First-principles data

Calculations on the reaction 2 CoAl(s) + Co(CH2CHCH2)(CO)3(g) → Al2O3(s) + 3 Co(s) + 19/4 C(s) + 5/4 CH4(g) with optB88-vdW//rev-vdW-DF2 (remark: this method missed its lab check, putting depositions too far uphill) yield an electronic reaction energy of -11.23 eV, a reaction free energy with each gas at 1 bar (200 °C) of -10.52 eV, a reaction free energy with each gas at 1 bar (300 °C) of -10.37 eV and a reaction free energy with each gas at 1 bar (400 °C) of -10.21 eV.
Calculations on electron-induced heterolytic cleavage of gas-phase Fe(OH) into the Fe cation and the OH anion with r²SCAN-D4//ωB97X-D3(BJ) (remark: not checked against measurements; a ground state's spin is unsure) yield a thermochemical threshold energy at 0 K of 9.87 eV.
With DD-RSH-CAM, we obtain for a Si atom occupying a Ta lattice site (SiTa) in B-Ta₂O₅ (remark: this method missed its lab check) a highest stable charge of 3 e and a lowest stable charge of -1 e.
Calculations on the loss of Cl⁻ from WCl₃(NH₂) on gas-phase electron attachment to leave neutral WCl₂(NH₂) with ωB97M-V//ωB97X-D3(BJ) (remark: not checked against measurements) yield a thermochemical threshold energy at 0 K of 0.18 eV.
Calculations on the gas-phase dissociative electron attachment e⁻ + GeMe(NMe2) → Ge(NMe2)⁻ + CH3 with ωB97M-V//ωB97X-D3(BJ) (remark: not checked against measurements; a ground state's spin is unsure) yield a thermochemical threshold energy at 0 K of 2.45 eV.
With HSE06, we obtain for interstitial Cu in α-Al2O3 in R-3c (in its lowest form at each charge) (remark: not checked against measurements) a transition level above valence band (+2/+1) of 2.82 eV, a pressure coefficient of the transition level's height above the valence band (+2/+1) of -8 meV/GPa and a pressure coefficient of the transition level's depth below the conduction band (+2/+1) of 59 meV/GPa.
With r2SCAN, we obtain for an O atom (neighbours Ga at 1.82 Å (which has 4 O), In at 2.16 Å (6 O), In at 2.28 Å (4 O); 2.71 Å from the defect) at interstitial H (charge -1; as H on metal; nearest metals In at 1.7 Å, Ga at 2.9 Å, In at 2.9 Å, Ga at 3.4 Å and Ga at 3.5 Å) in amorphous InGaZnO4 of low density (5.53 g/cm³) (remark: not checked against measurements; a learned potential made the glass; usually not the lowest form at this charge; includes a lasting rearrangement of the glass; without the cell's charged background, about 0.2 eV higher per unit of positive charge; with the core hole its sign may differ) an initial-state O 1s binding-energy shift (relative to its element's mean in the defect-free film) of -0.41 eV and an initial-state O 1s binding-energy shift (relative to the same atom without the defect) of -0.65 eV.
With a collision-limit estimate on r²SCAN-D4//PBE0-D3(BJ) with Lindemann falloff, we obtain for the gas-phase reaction TaCp(CO)4 → Ta(CO)4 + Cp (remark: not checked against measurements) a log10 of an upper bound on the rate constant in s⁻¹ (300 °C, in 100 Pa of N2) of -23.7.
Calculations on the initial uptake of tris(dimethylamino)silane after the inhibitor aniline (100 Pa; a full layer wherever it stays) on bare W(110) versus amorphous SiO2 with 4.1 OH per nm² (precursor at 10 Pa) with transition-state theory on optB88-vdW//r²SCAN+rVV10 (no better than guessing on published processes) (remark: r2SCAN+rVV10 missed its lab check on sticking probabilities; first steps on ideal surfaces, not a film's selectivity; one patch of a glass that a learned potential made; the slab has a lower form; this approach missed its lab check on selectivity; uptake on W(110) is rough) yield a log10 of the uptake rate on W(110) over that on SiO2 (150 °C) of -4.6, a log10 of the uptake rate on W(110) over that on SiO2 (250 °C) of -4.3 and a log10 of the uptake rate on W(110) over that on SiO2 (350 °C) of -3.7.
Calculations on gaseous FeCl(CO)3 (name: tricarbonylchloroiron) with B2GP-PLYP-D3(BJ)//ωB97X-D3(BJ) (remark: not checked against measurements; a ground state's spin is unsure; spin-contaminated) yield an adiabatic electron affinity of 1.98 eV.
With r²SCAN+rVV10, we obtain for a cluster of 6 Mo atoms on the clean β-Mo₂N(001) surface (most stable configuration found, no reaction with the surface) (remark: this method missed its lab check; rests on an intact structure that is metastable against reacting with the surface; the slab's magnetism may be an artefact) an energy to split into adsorbed clusters of 4 and 2 atoms of 1.55 eV and an energy to split into adsorbed clusters of 3 and 3 atoms of 2.17 eV.
With PBE0-D3(BJ)/SMD//B3LYP-D4, we obtain for the aqueous oxidation of the Si-H bond of Si(OH)-H on an edge of a ten-atom cage cut from silicon and capped with H, as on a (100) face (a cluster model of silicon) by H2O2 (extra explicit H2O: 3, etchant: 1 mol/L, reaction type: multistep oxidation) (remark: this method missed its lab check; in ωB97M-V/SMD it lies below a neighboring minimum, so is no barrier from that side) a Gibbs energy of the first transition state relative to the separated reactants (Si-O forms and H transfer, 25 °C) of 68.1 kJ/mol.
Calculations on the reaction MoO2(acac)* → MoO2* + acac* on Mo(111) (acac: acetylacetonate) with r²SCAN+rVV10//rev-vdW-DF2 (remark: this method puts whole depositions too far uphill) yield a reaction energy (each species adsorbed separately) of -0.59 eV.
With RPBE//r²SCAN+rVV10, we obtain for the reaction SiH3Cl(g) → SiH3* + Cl* (dissociative adsorption; SiH3 goes to the Ge atom and Cl to the Si atom) at neighbouring atoms of two dimers in one row (bare Si and bare Ge) on Si(001)-(2×1) with all other surface sites capped by H (A = 2.36 nm² per surface cell) (remark: not checked against measurements) an adsorption energy before reaction (negative if bound) of 0.16 eV and a reaction energy (from the separated reactants to the product) of -1.80 eV.
Calculations on a single Mo adatom on the Mo/Cu(100) surface alloy with 25% Mo in the top layer with transition-state theory on r²SCAN+rVV10 with PBEsol's prefactor (remark: not checked against measurements; the added element's arrangement is assumed; the prefactor is assumed, and may be tenfold off) yield a rate per path of exchange with a surface atom (25 °C) of 2.1e+07 s⁻¹, a rate per path of exchange with a surface atom (100 °C) of 2.7e+08 s⁻¹, a rate per path of exchange with a surface atom (250 °C) of 4.8e+09 s⁻¹ and a rate per path of exchange with a surface atom (400 °C) of 2.4e+10 s⁻¹.
Calculations on a Ga atom (bonded to 5 O; 3.08 Å from the defect) at an O vacancy holding one H (charge -1; as H on metal; the missing O was bonded to 2 In and 1 Ga; nearest metals Ga at 1.5 Å, In at 2.0 Å, In at 2.4 Å, Ga at 3.0 Å and Ga at 3.4 Å) in amorphous In-Ga-O with In:Ga = 1:2 with r2SCAN (remark: such values missed their lab check; a learned potential made the glass; metals trap two of the electrons, and in HSE06 such forms are almost never as stable as charge +1; the sign means little, as η is near 1) yield a quadrupole coupling C_Q of ⁷¹Ga of -14.8 MHz and a field-gradient asymmetry η of 0.98.
With a collision-limit estimate on ωB97M(2)//PBE0-D3(BJ) with Lindemann falloff, we obtain for the gas-phase reaction CH3CH2I → C2H5 + I (remark: not checked against measurements) a log10 of an upper bound on the rate constant in s⁻¹ (300 °C, in 100 Pa of N2) of -6.0.
With r2SCAN, we obtain for a Zn atom (bonded to 4 O; 3.73 Å from the defect) at interstitial H (charge +1; as a hydroxyl; nearest metals Zn at 2.4 Å, Zn at 2.5 Å, Zn at 2.5 Å, Zn at 2.6 Å and Zn at 2.7 Å) in amorphous In-Zn-O with In:Zn = 1:5 (remark: not checked against measurements; a learned potential made the glass; includes a lasting rearrangement of the glass; without the cell's charged background, about 0.2 eV higher per unit of positive charge; with the core hole its sign may differ) an initial-state Zn 1s binding-energy shift (relative to its element's mean in the defect-free film) of -0.09 eV and an initial-state Zn 1s binding-energy shift (relative to the same atom without the defect) of 0.16 eV.
With r²SCAN+rVV10, we obtain for wurtzite AlN with 8.33% Mg and 8.33% Sn on the cation sublattice (no applied stress, one SQS realization with cell contents Al₄₀Mg₄Sn₄N₄₈, uniformly poled (one domain)) a clamped-ion piezoelectric constant e33 of -0.40 C/m², an internal-strain part of the piezoelectric constant e33 of 2.04 C/m² and a clamped-ion elastic constant C33 of 444 GPa.
With PBEsol on r²SCAN geometries, we obtain for amorphous Si₂N₂O with one added Ru atom (ground-state site in each structural model, averaged over models) (remark: not checked against measurements; a learned potential made the glass; the guest binds to a flaw of the glass in some cells; this method may prefer other sites) a transition level above valence band (+2/+1) of 0.26 eV, a transition level above valence band (+1/0) of 0.74 eV and a transition level above valence band (0/-1) of 1.48 eV.
Calculations on a C atom (in C3H9Si; bonded to 3 H and Si; one of 3 alike) of the adsorbed product of the step O-H* + SiMe3(NMe2) → O-SiMe3* + HNMe2 on (-111)-oriented monoclinic HfO₂ after surface hydroxylation (2.3 × 10¹⁴ terminal and 2.3 × 10¹⁴ bridging OH groups/cm²) (surface concentration Γ = 0.76 nm⁻²) with r²SCAN on r²SCAN+rVV10 geometries (remark: the product may have lower forms) yield a Bader charge of C (ground state) of -0.73 e, a Bader charge of C (with the core hole, counting its charge) of -1.41 e, an adsorbate's gain of Bader electrons with the core hole (which overstates the charge transfer) of 0.09 and a range of the initial-state C 1s shifts over the like atoms (highest less lowest) of 0.34 eV.
With PBE0-D3(BJ), we obtain for gaseous AlCpCl2 a dipole moment of 4.01 D, a HOMO energy of -7.51 eV, a calculated HOMO-LUMO gap of 6.57 eV, a zero-point energy of 230.5 kJ/mol, a standard entropy at 298 K of 387 J/(mol K) and a harmonic wavenumber of the strongest infrared band of 852 cm-1.
Calculations on HCl-mediated In–N bond scission in the InN model cluster InCl₂(H₂O)-NH₂ in water (3 additional explicit water molecules, 1 M preassociated etchant, incoming ligand binds to the metal first) with ωB97M-V/SMD//B3LYP-D4 (remark: this method missed its lab check; includes the metal's uptake of water; the metal may hold too few waters) yield an electronic energy of the reactant complex relative to the separated reactants of -125.6 kJ/mol, an electronic energy of the first transition state relative to the separated reactants (In-Cl forms) of -97.6 kJ/mol, an electronic energy of the intermediate relative to the separated reactants (with the bond whole and a new group other than water on the metal) of -132.3 kJ/mol, an electronic energy of the second transition state relative to the separated reactants (In-N breaks) of -78.1 kJ/mol and an electronic energy of the product complex relative to the separated reactants of -111.1 kJ/mol.
Calculations on the etch step (*Si)CF3 + F2(g) → *SiF + CF4(g) (F2 breaking the last C-Si back bond; once the site has reacted with 2 F2; C in place of the reacting Si atom) on F/Si(100)-(2×1) with F-Si-Si-F dimers (simulation cell of 1.18 nm²) with rev-vdW-DF2//r²SCAN+rVV10 (remark: not checked against measurements; may include the relief of strain in an etched pit) yield a reaction energy (from the separated reactants to the separated products) of -6.29 eV.